Relaxed structures from a DFT study of interstitial F near the interface of amorphous HfO2 on amorphous InGaZn4O7

They can include metastable forms and reference structures, such as a clean host or a free molecule. Learned potentials proposed many of the starting structures, and made any amorphous part.

A periodic cell (FGa11Hf40In11O157Zn44, charge -1), relaxed in r2SCAN:
264
Lattice="11 0 0 0 11 0 0 0 26.5684" pbc="T T T"
O 4.361 8.68 0.161
O 2.968 6.557 0.599
O 0.068 7.242 0.67
In 1.552 2.579 0.823
O 6.764 9.042 0.927
O 9.711 9.591 0.978
Zn 0.167 10.876 1.038
Zn 7.354 7.191 1.186
O 6.164 5.633 1.308
Zn 5.919 1.853 1.374
O 1.361 4.543 1.409
Zn 2.811 8.412 1.411
O 5.163 0.039 1.612
O 1.815 10.001 1.594
In 7.963 10.59 1.612
Zn 4.398 6.095 1.924
O 10.898 1.664 2.019
Zn 3.307 0.081 2.186
Zn 10.202 8.013 2.245
O 7.815 1.493 2.397
O 2.664 1.911 2.465
Zn 5.532 9.181 2.526
O 5.452 3.276 2.581
O 8.926 4.178 2.676
Zn 6.95 4.432 2.668
Ga 9.333 2.413 2.776
O 8.453 7.309 2.829
O 4.227 7.852 2.873
Zn 1.485 5.2 3.17
O 3.471 5.458 3.586
O 7.057 9.974 3.603
Zn 1.017 1.877 3.704
In 3.771 3.265 3.715
O 0.14 6.502 3.706
O 10.292 9.183 3.971
O 4.003 10.615 4.041
In 9.072 5.74 4.14
Zn 5.809 0.288 4.351
O 1.745 3.564 4.419
O 9.996 1.904 4.516
Zn 8.227 8.722 4.486
O 7.113 4.92 4.611
Ga 3.653 7.08 4.579
O 2.212 8.366 4.601
Zn 10.173 10.97 4.723
Ga 0.435 7.954 4.806
O 5.047 2.094 5.021
O 1.296 0.325 5.088
Ga 2.754 10.047 5.181
Zn 6.4 3.385 5.437
O 8.302 7.221 5.703
O 5.073 7.4 5.707
Zn 1.06 4.706 5.893
O 10.062 4.97 5.886
Zn 9.589 3.074 6.102
Zn 6.558 6.168 6.096
O 8.923 10.416 6.11
O 2.393 6.096 6.263
O 6.034 10.862 6.372
Ga 1.212 1.357 6.645
O 0.119 7.94 6.609
Zn 4.695 1.312 6.744
O 7.793 2.433 6.719
Zn 5.399 9.004 6.737
Ga 7.707 0.516 6.942
O 0.486 2.999 6.912
O 5.399 4.522 6.855
O 3.322 9.503 6.891
O 2.882 1.141 7.409
Zn 3.747 5.297 7.423
In 9.498 6.577 7.353
Zn 10.203 9.57 7.374
Zn 2.017 7.653 7.555
O 0.157 0.278 7.713
O 7.672 5.527 7.983
O 6.39 8.344 8.336
In 6.638 3.65 8.384
O 5.284 2.021 8.469
Ga 2.694 10.449 8.467
Zn 0.675 3.885 8.7
O 10.747 5.584 8.75
O 7.756 0.271 8.752
O 2.646 4.126 8.83
O 3.541 6.888 8.806
O 9.436 8.393 8.767
O 1.515 9.063 8.867
Zn 3.354 2.342 9.19
Ga 0.277 0.909 9.45
Zn 4.676 8.344 9.432
Zn 5.767 0.57 9.632
In 6.778 6.46 9.617
O 4.24 10.236 9.581
O 2.076 0.742 9.841
O 10.711 2.587 9.783
In 7.739 9.346 9.81
O 5.395 4.878 10
In 10.997 8.921 10.328
O 7.429 3.094 10.37
In 3.327 5.483 10.374
O 10.173 10.864 10.425
Zn 8.31 1.314 10.46
Ga 10.339 5.909 10.491
O 8.482 6.119 10.872
O 6.069 7.997 10.853
O 4.136 2.043 10.987
O 0.588 7.1 11.114
O 6.916 10.967 11.085
Zn 5.624 3.299 11.284
O 8.985 8.874 11.507
In 3.381 10.926 11.504
Zn 8.448 4.259 11.606
Zn 10.782 2.607 11.739
O 10.46 4.531 11.721
O 2.345 4.503 11.993
O 3.757 6.852 12.045
O 1.657 9.722 11.979
O 9.129 1.542 12.312
Zn 2.08 7.873 12.304
Zn 9.535 10.589 12.323
Zn 2.767 2.61 12.412
Zn 8.362 7.395 12.556
Ga 5.196 7.922 12.602
O 4.774 9.727 12.639
O 1.029 1.804 12.916
Zn 6.5 10.708 12.957
O 5.148 3.907 13.079
Zn 0.623 5.332 13.116
O 3.628 0.923 13.37
Zn 3.591 5.176 13.358
O 6.604 6.977 13.361
O 8.179 4.062 13.501
O 6.631 1.539 13.783
Zn 1.21 10.627 13.754
Ga 8.347 2.248 13.894
Zn 6.473 5.019 13.913
O 9.579 6.653 13.882
O 1.487 6.937 13.877
O 10.292 9.863 13.949
O 7.335 9.527 14.257
Zn 10.868 8.002 14.403
Hf 4.814 2.143 14.541
O 2.877 3.102 14.627
O 10.918 4.211 14.619
Zn 4.126 10.116 14.641
O 4.621 8.111 14.726
Hf 0.931 2.446 14.929
O 2.319 9.444 14.979
O 9.574 1.637 15.174
O 3.461 5.622 15.17
Hf 9.278 5.228 15.311
O 1.114 0.587 15.507
O 7.242 5.852 15.525
Hf 6.586 7.825 15.474
Hf 8.878 10.194 15.48
Hf 2.671 7.414 15.684
O 4.779 0.633 15.901
O 5.178 3.592 15.892
O 8.143 3.725 16.13
O 0.704 7.852 16.212
O 8.55 8.305 16.193
O 7.679 0.483 16.497
Hf 3.232 4.255 16.638
O 1.563 3.071 16.764
O 10.371 9.922 16.784
O 6.075 9.301 16.919
Hf 1.443 10.105 16.92
O 5.518 6.71 16.998
O 9.747 5.989 17.074
Hf 8.752 2.131 17.18
Hf 6.489 4.696 17.251
O 3.09 8.655 17.285
O 2.399 5.946 17.459
Hf 5.907 0.302 17.616
Hf 10.204 7.919 17.587
O 1.859 0.628 18.118
O 10.154 3.476 18.081
Hf 4.87 8.223 18.132
O 7.087 2.689 18.167
O 4.611 4.286 18.232
O 10.062 0.993 18.334
Hf 0.801 2.237 18.559
O 7.598 5.551 18.609
O 0.693 9.063 18.678
O 4.696 10.152 18.845
O 7.368 0.224 19.078
O 2.125 3.8 19.135
O 8.945 8.689 19.097
O 5.041 1.615 19.192
Hf 9.451 5.065 19.194
O 0.134 6.533 19.166
F 3.866 6.766 19.398
Hf 1.971 5.796 19.472
Hf 9.226 10.706 19.653
O 5.919 7.872 19.862
Hf 4.073 3.339 19.98
Hf 7.05 2.047 20.278
O 8.47 3.58 20.316
Hf 4.293 0.104 20.536
O 0.433 2.034 20.56
Hf 7.754 7.922 20.576
Hf 1.029 8.961 20.592
O 2.349 10.458 20.698
O 8.796 1.175 20.921
O 10.654 4.604 20.899
O 8.855 6.36 20.898
O 5.768 3.487 21.044
O 3.228 1.819 21.07
O 3.258 4.929 21.114
O 2.396 7.576 21.063
O 10.741 10.46 21.083
O 6.032 0.651 21.499
Hf 4.586 7.433 21.538
O 8.271 9.671 21.459
Hf 9.809 2.802 21.635
O 4.697 9.517 21.794
Hf 1.506 0.925 21.903
O 10.794 7.963 22.1
O 5.573 5.867 22.244
Hf 10.134 5.885 22.424
O 6.658 8.051 22.371
O 1.186 5.814 22.58
O 7.729 2.667 22.718
Hf 6.479 10.147 22.793
O 1.54 3.039 22.907
Hf 6.39 4.212 22.933
Hf 2.712 4.566 23.039
O 1.312 9.755 22.988
Hf 9.899 10.011 23
O 10.751 1.144 23.095
O 10.12 3.949 23.328
O 3.644 7.458 23.333
O 8.148 5.64 23.441
Hf 1.558 7.668 23.369
O 8.205 0.004 23.647
O 4.518 3.546 23.6
O 2.598 0.844 23.674
O 8.843 8.444 23.968
O 5.646 0.668 24.289
Hf 7.178 7.254 24.259
Hf 0.304 2.584 24.591
O 0.021 6.878 24.645
O 5.984 9.007 24.607
Hf 7.643 1.634 24.689
Hf 3.999 1.954 24.849
O 2.517 5.755 24.794
O 10.74 9.866 24.937
O 7.091 3.707 24.988
Zn 8.991 4.321 24.984
Hf 1.804 10.489 24.953
O 5.618 6.17 25.144
O 2.19 8.517 25.189
O 9.404 2.178 25.284
O 2.277 3.011 25.45
Hf 3.936 7.264 25.392
O 10.87 4.271 25.775
Hf 9.918 8.208 25.765
O 3.579 0.153 25.902
O 8.265 7.047 26.032
O 0.823 0.99 26.054
Hf 5.468 10.293 26.141
Zn 5.834 4.493 26.272
Hf 1.107 5.766 26.339
O 7.152 0.575 26.419
O 4.994 2.718 26.403

A periodic cell (FGa11Hf40In11O157Zn44, charge -1), relaxed in r2SCAN:
264
Lattice="11 0 0 0 11 0 0 0 26.5684" pbc="T T T"
O 4.33 8.654 0.189
O 10.936 7.164 0.591
O 2.883 6.527 0.674
In 1.546 2.547 0.783
O 6.739 9.001 0.93
O 9.692 9.547 0.924
Zn 0.142 10.835 1.038
Zn 7.327 7.143 1.144
O 6.154 5.58 1.331
Zn 5.91 1.81 1.386
O 1.315 4.49 1.414
Zn 2.798 8.392 1.498
O 5.158 0.004 1.582
O 1.799 9.983 1.592
In 7.961 10.543 1.604
O 10.897 1.628 1.988
Zn 4.404 6.067 1.951
Zn 3.306 0.065 2.162
Zn 10.159 7.991 2.201
O 7.822 1.465 2.345
O 2.659 1.893 2.429
Zn 5.521 9.156 2.543
O 5.464 3.234 2.59
O 8.938 4.155 2.645
Ga 9.335 2.388 2.745
Zn 6.961 4.393 2.673
O 8.427 7.28 2.795
O 4.219 7.82 2.89
Zn 1.488 5.178 3.167
O 3.468 5.42 3.582
O 0.142 6.508 3.648
O 7.055 9.961 3.589
Zn 1.012 1.854 3.678
In 3.771 3.23 3.706
O 10.272 9.18 3.931
O 4.002 10.599 4.016
In 9.08 5.728 4.109
Zn 5.808 0.267 4.354
O 1.746 3.535 4.402
O 9.998 1.893 4.485
Zn 8.226 8.72 4.485
O 7.141 4.89 4.6
Ga 3.617 7.037 4.613
O 2.199 8.366 4.561
Zn 10.167 10.96 4.716
Ga 0.421 7.956 4.767
O 5.048 2.07 5.013
O 1.293 0.314 5.074
Ga 2.75 10.036 5.161
Zn 6.408 3.359 5.425
O 8.315 7.209 5.675
O 5.074 7.382 5.695
Zn 1.079 4.693 5.874
O 10.086 4.971 5.853
Zn 9.6 3.073 6.076
Zn 6.574 6.157 6.07
O 8.924 10.398 6.098
O 2.42 6.11 6.187
O 6.044 10.833 6.357
Ga 1.216 1.351 6.633
O 0.128 7.941 6.578
Zn 4.712 1.28 6.738
O 7.813 2.421 6.691
Zn 5.396 8.979 6.741
O 5.428 4.526 6.815
Ga 7.711 0.504 6.943
O 0.495 2.998 6.89
O 3.306 9.48 6.87
In 9.514 6.579 7.332
O 2.889 1.119 7.386
Zn 3.777 5.309 7.356
Zn 10.218 9.575 7.377
Zn 2.034 7.69 7.517
O 0.135 0.306 7.705
O 7.697 5.534 7.959
O 6.395 8.339 8.333
O 5.323 2.027 8.418
In 6.666 3.66 8.36
Ga 2.695 10.447 8.461
O 7.772 0.282 8.748
Zn 0.708 3.887 8.68
O 2.681 4.125 8.722
O 10.754 5.574 8.732
O 3.554 6.915 8.731
O 9.431 8.397 8.756
O 1.483 9.085 8.84
Zn 3.38 2.352 9.139
Ga 0.279 0.93 9.446
Zn 4.691 8.345 9.455
In 6.807 6.475 9.597
O 4.236 10.23 9.563
Zn 5.717 0.646 9.72
O 2.081 0.764 9.825
O 10.763 2.62 9.805
In 7.726 9.372 9.806
O 5.425 4.886 9.938
In 3.367 5.496 10.271
In 10.97 8.943 10.324
Zn 8.333 1.347 10.433
O 7.465 3.126 10.354
O 10.15 10.896 10.408
Ga 10.329 5.896 10.469
O 4.248 1.952 10.883
O 8.482 6.117 10.875
O 6.101 8.003 10.863
O 0.549 7.113 11.094
O 6.947 10.998 11.092
Zn 5.66 3.312 11.248
O 8.969 8.883 11.514
In 3.36 10.915 11.491
Zn 8.415 4.284 11.679
Zn 10.84 2.646 11.766
O 2.446 4.421 11.804
O 10.444 4.554 11.75
O 3.741 6.926 11.933
O 1.608 9.754 11.929
Zn 2.059 7.896 12.226
O 9.155 1.613 12.307
Zn 2.855 2.595 12.332
Zn 9.471 10.631 12.29
Zn 8.308 7.39 12.554
Ga 5.184 7.938 12.621
O 4.763 9.754 12.589
Zn 6.479 10.718 12.949
O 1.096 1.859 12.958
O 5.157 3.859 13.013
Zn 3.554 5.166 13.186
Zn 0.336 5.516 13.196
O 3.698 1.018 13.337
O 6.572 6.971 13.403
O 8.129 4.109 13.581
Zn 1.147 10.78 13.707
O 6.651 1.535 13.787
O 1.448 6.986 13.821
Ga 8.348 2.286 13.887
O 9.619 6.667 13.857
O 10.253 9.979 13.929
Zn 6.337 5.005 14.091
O 7.291 9.571 14.292
Zn 10.824 8.133 14.365
Hf 4.884 2.201 14.545
O 2.963 3.227 14.65
Zn 4.1 10.203 14.626
O 10.878 4.226 14.672
O 4.644 8.255 14.71
O 3.773 5.774 14.902
O 2.267 9.596 14.864
Hf 1.066 2.595 14.981
O 9.435 1.612 15.231
Hf 9.262 5.294 15.384
O 1.065 0.735 15.525
Hf 2.688 7.465 15.502
Hf 6.576 7.884 15.52
Hf 8.843 10.313 15.47
O 7.281 5.939 15.613
O 5.383 3.748 15.788
O 4.774 0.69 15.929
O 0.67 8.037 16.126
O 8.566 8.36 16.155
O 8.197 3.816 16.253
Hf 3.341 4.478 16.486
O 7.585 0.513 16.55
O 1.701 3.213 16.83
O 10.302 10.045 16.795
Hf 1.414 10.188 16.849
O 2.364 6.072 16.913
O 5.441 6.675 17.027
O 6.006 9.214 17.025
O 9.814 6.044 17.141
O 3.052 8.777 17.145
Hf 8.714 2.15 17.238
Hf 6.528 4.767 17.341
Hf 10.235 8.005 17.547
Hf 5.84 0.178 17.627
O 1.854 0.697 18.103
O 10.17 3.546 18.137
O 4.599 4.285 18.191
Hf 4.62 8.083 18.17
O 7.14 2.876 18.295
O 10.067 1.079 18.363
Hf 0.844 2.33 18.553
O 0.659 9.182 18.624
O 7.635 5.778 18.706
O 4.691 10.031 18.936
O 8.879 8.695 19.023
O 7.372 0.313 19.051
O 5.029 1.605 19.195
Hf 9.496 5.158 19.201
F 3.325 6.737 19.241
O 0.176 6.704 19.319
O 2.083 3.896 19.397
Hf 9.22 10.702 19.605
O 5.699 7.595 19.895
Hf 4.059 3.372 19.958
Hf 7.069 2.071 20.297
O 8.519 3.667 20.398
Hf 1.616 5.643 20.351
Hf 7.659 7.82 20.4
Hf 4.285 0.095 20.548
Hf 1.021 8.911 20.514
O 0.444 2.031 20.557
O 2.339 10.423 20.684
O 8.822 1.176 20.902
O 10.766 4.699 20.878
O 5.774 3.529 21.05
O 8.835 6.404 21.013
O 10.734 10.388 21.044
O 3.228 1.818 21.065
O 3.439 4.974 21.346
O 2.41 7.614 21.264
O 8.22 9.607 21.343
O 6.04 0.633 21.486
Hf 9.848 2.792 21.613
Hf 4.601 7.39 21.675
O 4.671 9.487 21.818
Hf 1.508 0.894 21.878
O 10.84 7.929 22.08
O 6.636 8.034 22.263
O 1.249 5.758 22.484
O 5.683 5.923 22.642
Hf 10.052 5.953 22.585
O 7.75 2.59 22.717
Hf 6.501 10.092 22.726
O 1.537 3.022 22.872
Hf 9.879 9.898 22.929
Hf 6.408 4.1 22.964
O 1.311 9.725 23.005
O 10.749 1.113 23.056
Hf 2.765 4.457 23.232
O 10.155 3.934 23.3
Hf 1.585 7.664 23.36
O 8.176 5.516 23.528
O 3.664 7.474 23.468
O 4.54 3.442 23.619
O 8.215 10.906 23.61
O 2.554 0.824 23.683
O 8.828 8.261 23.809
Hf 7.03 7.136 24.147
O 5.653 0.629 24.28
Hf 0.308 2.523 24.547
O 10.949 6.775 24.529
O 6.034 8.969 24.57
Hf 7.66 1.533 24.668
O 2.439 5.724 24.83
Hf 4.018 1.834 24.865
O 10.656 9.802 24.876
Hf 1.756 10.437 24.948
O 7.048 3.595 25.003
Zn 8.979 4.212 24.994
O 2.088 8.46 25.234
O 9.409 2.13 25.251
O 5.55 6.154 25.296
O 2.284 3.001 25.38
Hf 3.867 7.213 25.5
Hf 9.828 8.132 25.674
O 10.859 4.192 25.777
O 3.571 0.06 25.87
O 0.815 0.954 26.032
O 8.157 7.045 25.95
Hf 5.488 10.213 26.127
Zn 5.808 4.424 26.302
O 7.172 0.489 26.385
O 4.935 2.661 26.436
Hf 1.04 5.708 26.374

A periodic cell (FGa11Hf40In11O157Zn44, charge -1), relaxed in r2SCAN:
264
Lattice="11 0 0 0 11 0 0 0 26.5684" pbc="T T T"
O 4.341 8.618 0.196
O 10.916 7.169 0.619
O 2.87 6.531 0.682
In 1.543 2.562 0.764
O 6.74 9.001 0.945
O 9.683 9.556 0.944
Zn 0.134 10.843 1.049
Zn 7.316 7.139 1.16
O 6.136 5.578 1.326
Zn 5.899 1.795 1.373
O 1.315 4.49 1.425
Zn 2.794 8.391 1.486
O 1.793 9.982 1.586
In 7.953 10.549 1.618
O 5.143 10.99 1.591
Zn 4.391 6.077 1.947
O 10.894 1.637 1.987
Zn 3.293 0.067 2.168
Zn 10.152 8.007 2.222
O 7.819 1.467 2.363
O 2.654 1.901 2.415
O 5.468 3.223 2.579
O 8.934 4.159 2.644
Zn 5.517 9.159 2.561
Ga 9.333 2.392 2.749
Zn 6.955 4.393 2.67
O 8.421 7.283 2.807
O 4.214 7.825 2.898
Zn 1.494 5.183 3.176
O 3.474 5.423 3.589
O 7.051 9.964 3.602
Zn 1.014 1.864 3.671
In 3.775 3.231 3.696
O 0.147 6.511 3.66
O 10.274 9.184 3.944
O 3.999 10.618 4.024
In 9.081 5.729 4.112
Zn 5.809 0.283 4.355
O 1.755 3.536 4.407
O 10.003 1.901 4.489
Zn 8.226 8.726 4.498
O 7.138 4.899 4.597
Ga 3.623 7.044 4.617
O 2.204 8.375 4.576
Zn 10.175 10.968 4.723
Ga 0.428 7.961 4.775
O 5.054 2.086 5.016
O 1.296 0.322 5.077
Ga 2.756 10.046 5.171
Zn 6.415 3.37 5.433
O 8.318 7.213 5.683
O 5.08 7.391 5.699
Zn 1.086 4.701 5.875
O 10.091 4.978 5.854
Zn 9.61 3.08 6.081
Zn 6.579 6.166 6.071
O 8.932 10.407 6.106
O 2.428 6.118 6.194
O 6.053 10.847 6.36
Ga 1.226 1.365 6.631
O 0.137 7.949 6.586
Zn 4.721 1.296 6.741
O 7.821 2.432 6.698
Zn 5.411 8.991 6.738
O 5.443 4.541 6.827
Ga 7.719 0.515 6.945
O 0.506 3.011 6.896
O 3.326 9.49 6.877
In 9.524 6.588 7.334
O 2.9 1.127 7.384
Zn 3.786 5.318 7.36
Zn 10.236 9.59 7.382
Zn 2.047 7.703 7.52
O 0.141 0.329 7.708
O 7.715 5.539 7.975
O 6.412 8.347 8.334
O 5.331 2.039 8.425
In 6.676 3.671 8.371
Ga 2.718 10.465 8.465
Zn 0.729 3.897 8.683
O 2.702 4.133 8.729
O 10.766 5.578 8.728
O 3.565 6.925 8.741
O 7.771 0.294 8.752
O 9.444 8.408 8.757
O 1.496 9.111 8.831
Zn 3.4 2.364 9.158
Ga 0.303 0.95 9.449
Zn 4.709 8.356 9.443
In 6.834 6.483 9.612
O 4.255 10.241 9.574
Zn 5.741 0.659 9.726
O 2.107 0.792 9.828
O 10.79 2.638 9.824
In 7.743 9.381 9.804
O 5.449 4.896 9.956
In 3.388 5.502 10.279
In 10.992 8.96 10.32
Zn 8.355 1.356 10.429
O 7.484 3.133 10.362
O 10.162 10.909 10.392
Ga 10.361 5.913 10.466
O 4.286 1.962 10.902
O 8.512 6.127 10.889
O 6.115 8.017 10.861
O 6.97 0.004 11.103
O 0.592 7.13 11.063
Zn 5.683 3.332 11.277
O 8.992 8.886 11.509
In 3.387 10.929 11.503
Zn 8.473 4.278 11.66
Zn 10.883 2.671 11.784
O 2.5 4.411 11.813
O 10.497 4.584 11.761
O 1.632 9.788 11.916
O 3.772 6.919 11.953
Zn 2.1 7.935 12.19
O 9.188 1.626 12.295
Zn 9.484 10.641 12.27
Zn 2.895 2.597 12.355
Zn 8.353 7.403 12.575
Ga 5.211 7.947 12.61
O 4.775 9.756 12.62
O 1.123 1.883 12.996
Zn 6.487 10.735 12.958
O 5.209 3.915 13.052
Zn 3.604 5.179 13.204
Zn 0.353 5.586 13.208
O 3.744 1.03 13.357
O 6.595 6.99 13.407
O 8.208 4.102 13.567
Zn 1.132 10.869 13.726
O 6.659 1.558 13.787
O 1.449 7.086 13.778
Ga 8.368 2.28 13.869
O 9.641 6.693 13.905
O 10.277 10.009 13.901
Zn 6.47 5.02 14.032
O 7.316 9.571 14.283
Zn 10.871 8.188 14.373
Hf 4.904 2.207 14.6
O 3.045 3.22 14.666
O 10.93 4.272 14.689
O 4.631 8.231 14.733
Zn 4.101 10.207 14.651
O 3.468 5.768 14.94
O 2.22 9.664 14.869
Hf 1.169 2.693 15.011
O 9.381 1.553 15.228
Hf 9.32 5.311 15.439
Hf 8.848 10.331 15.446
Hf 2.675 7.582 15.513
Hf 6.609 7.868 15.54
O 1.093 0.857 15.595
O 7.346 5.916 15.58
O 5.341 3.802 15.842
O 4.797 0.684 15.952
O 0.705 7.829 16.149
O 8.564 8.371 16.191
O 8.242 3.8 16.259
O 7.592 0.45 16.599
Hf 3.438 4.589 16.597
O 10.403 9.988 16.642
O 1.749 3.417 16.863
Hf 1.472 10.307 16.915
O 5.608 6.631 17.035
O 5.957 9.152 17.019
O 3.08 8.972 17.112
Hf 8.718 2.109 17.239
O 9.833 6.049 17.227
O 2.993 6.446 17.238
Hf 6.588 4.738 17.364
Hf 10.246 8.049 17.52
Hf 5.824 0.083 17.665
O 1.932 0.81 18.135
Hf 4.531 7.926 18.117
O 10.163 3.528 18.162
O 10.086 1.023 18.324
O 7.163 2.837 18.307
O 4.668 4.282 18.276
Hf 0.855 2.396 18.579
O 0.636 9.265 18.596
O 7.651 5.738 18.751
O 4.643 9.948 18.935
O 8.939 8.693 19.05
O 7.36 0.258 19.084
O 5.027 1.557 19.212
Hf 9.487 5.148 19.256
O 2.09 3.909 19.413
O 0.305 6.789 19.434
F 3.643 6.648 19.643
Hf 9.233 10.705 19.628
O 5.78 7.694 19.837
Hf 4.047 3.312 20.006
Hf 7.05 2.031 20.311
O 8.522 3.647 20.418
Hf 7.681 7.834 20.414
Hf 4.248 0.018 20.532
O 0.425 1.994 20.543
Hf 1.61 5.59 20.494
Hf 0.949 8.808 20.485
O 2.303 10.337 20.676
O 8.819 1.169 20.912
O 10.769 4.675 20.909
O 8.854 6.386 21.027
O 3.191 1.747 21.065
O 5.761 3.48 21.072
O 10.734 10.344 21.059
O 2.349 7.578 21.315
O 8.226 9.605 21.369
O 6.014 0.59 21.485
O 3.369 4.818 21.452
Hf 9.851 2.774 21.636
Hf 4.595 7.369 21.603
O 4.649 9.448 21.826
Hf 1.48 0.817 21.87
O 10.815 7.906 22.124
O 6.635 8.021 22.263
O 1.211 5.715 22.576
O 5.684 5.895 22.551
Hf 10.016 5.951 22.647
O 7.72 2.563 22.73
Hf 6.484 10.071 22.727
O 1.45 2.972 22.853
Hf 9.872 9.871 22.947
Hf 6.383 4.088 22.98
O 1.288 9.711 23.035
O 10.71 1.069 23.057
O 10.109 3.916 23.329
Hf 2.707 4.367 23.331
O 3.67 7.434 23.444
Hf 1.589 7.643 23.378
O 4.53 3.411 23.642
O 8.145 5.493 23.55
O 8.195 10.866 23.639
O 2.531 0.801 23.688
O 8.823 8.221 23.819
Hf 7.011 7.123 24.141
O 5.644 0.601 24.284
Hf 0.279 2.484 24.547
O 10.931 6.763 24.578
O 6.01 8.941 24.58
Hf 7.646 1.511 24.668
Hf 4.017 1.787 24.862
O 2.428 5.726 24.867
O 10.641 9.787 24.908
O 7.038 3.568 25.028
Zn 8.963 4.178 25.033
Hf 1.742 10.417 24.962
O 2.105 8.448 25.239
O 9.393 2.099 25.273
O 2.28 3.01 25.318
O 5.535 6.1 25.251
Hf 3.872 7.194 25.481
Hf 9.801 8.122 25.702
O 10.867 4.164 25.794
O 3.564 0.028 25.877
O 0.821 0.96 26.041
O 8.125 7.039 25.96
Hf 5.482 10.184 26.142
Zn 5.785 4.399 26.311
O 7.144 0.494 26.405
O 4.889 2.644 26.442
Hf 1.022 5.716 26.392
